Computed values

| Crystal | Space group | Theory | Remark | G_VRH [GPa] | Young's modulus E in the Hill approximation [GPa] | Second-order elastic constant C11 [GPa] | Second-order elastic constant C12 [GPa] | Second-order elastic constant C44 [GPa] | Hill-averaged Poisson ratio |
|---|---|---|---|---|---|---|---|---|---|
| Mo2Co | Fm-3m, no. 225 | EAM (force field) | doubtful: the cell is unstable against strain in DFT | 37.44 | 104.2 | 218.8 | 130.6 | 33.57 | 0.392 |